First-principles data

monoclinic Ag2HgGeTeS3 [#8] | r2SCAN+rVV10, harmonic | square root of the one-axis MSD of germanium atoms at 298 K from vdW-corrected r²SCAN 0.1214 Å